DFT results

As measured, CdO (cubic, Fm-3m) has a density of 8150 kg/m³ (298 K). As measured, CdO (rocksalt, Fm-3m) has a cohesive energy of 3.2 eV per atom. With DFT (r2SCAN), we obtain for CsCl-type cadmium(II) oxide a density ρ of 8.85 g/cm3, a decomposition energy (negative if stable) of 424 meV per atom, a cohesive energy of the solid of 2.79 eV per atom and a Fermi-level density of states of 0.06 per eV per atom.
Calculations on YPt2Zn4 (space group P42/mnm) with DFT (r2SCAN) yield a density ρ of 10.50 g/cm3, a decomposition energy (negative if stable) of -12 meV per atom, a cohesive energy of the solid of 3.77 eV per atom and a Fermi-level density of states of 0.33 per eV per atom.
With hybrid DFT (HSE06), we obtain for Ba2Tm2Zn8O13 (space group No. 8) a density ρ of 6.32 g/cm3 and a decomposition energy (negative if stable) of 48 meV per atom.
Calculations on HfReSi (space group No. 189) with DFT (r2SCAN) yield a density ρ of 13.89 g/cm3, a decomposition energy (negative if stable) of -226 meV per atom, a cohesive energy of the solid of 7.03 eV per atom and a Fermi-level density of states of 0.22 per eV per atom.
Calculations on ordered Hf0.5Ti0.5W2 (space group No. 216) with DFT (r2SCAN) yield a density ρ of 15.10 g/cm3, a decomposition energy (negative if stable) of 60 meV per atom, a cohesive energy of the solid of 7.23 eV per atom and a Fermi-level density of states of 0.36 per eV per atom.
Calculations on LiV(HPO4)(PO4) (space group No. 7) with r2SCAN+U yield a density ρ of 3.06 g/cm3 and a decomposition energy (negative if stable) of 21 meV per atom.
Calculations on Pt7In (space group No. 225) with DFT (r2SCAN) yield a density ρ of 19.55 g/cm3, a decomposition energy (negative if stable) of 1 meV per atom, a cohesive energy of the solid of 5.49 eV per atom and a Fermi-level density of states of 1.21 per eV per atom.
With r2SCAN+rVV10, we obtain for Pb5Se6 (space group No. 12) a density ρ of 7.77 g/cm3, a decomposition energy (negative if stable) of 107 meV per atom, a cohesive energy of the solid of 3.39 eV per atom and a Fermi-level density of states of 0.54 per eV per atom.
With r2SCAN+rVV10, we obtain for CaCdSe2 (space group No. 129) a density ρ of 5.32 g/cm3, a decomposition energy (negative if stable) of 46 meV per atom and a cohesive energy of the solid of 3.72 eV per atom.
With DFT (r2SCAN), we obtain for ScAlB3 (space group No. 63) a density ρ of 3.51 g/cm3, a decomposition energy (negative if stable) of 30 meV per atom, a cohesive energy of the solid of 5.82 eV per atom and a Fermi-level density of states of 0.21 per eV per atom.
When AlAs (F-43m) is measured, the density is 3.7 g/cm³. With DFT (r2SCAN), we obtain for AlAs (aluminum arsenide) a density ρ of 3.70 g/cm3 and a decomposition energy (negative if stable) of -631 meV per atom.
With DFT (r2SCAN), we obtain for ordered CaTe0.25Se0.75 (space group No. 160) a density ρ of 2.92 g/cm3, a decomposition energy (negative if stable) of 312 meV per atom and a cohesive energy of the solid of 4.19 eV per atom.
Calculations on Zr5N6 (space group No. 12) with DFT (r2SCAN) yield a density ρ of 6.33 g/cm3, a decomposition energy (negative if stable) of 28 meV per atom, a cohesive energy of the solid of 7.03 eV per atom and a Fermi-level density of states of 0.25 per eV per atom.
Calculations on PbGa2O4 (space group No. 40) with DFT (r2SCAN) yield a density ρ of 6.43 g/cm3, a decomposition energy (negative if stable) of 1 meV per atom and a cohesive energy of the solid of 4.68 eV per atom.
With DFT (r2SCAN), we obtain for Zr6P2N (space group No. 12) a density ρ of 6.43 g/cm3, a decomposition energy (negative if stable) of 27 meV per atom, a cohesive energy of the solid of 6.33 eV per atom and a Fermi-level density of states of 0.54 per eV per atom.
With r2SCAN+rVV10, we obtain for Tb5SbTe5 (space group No. 12) a density ρ of 7.45 g/cm3, a decomposition energy (negative if stable) of 1 meV per atom and a Fermi-level density of states of 0.31 per eV per atom.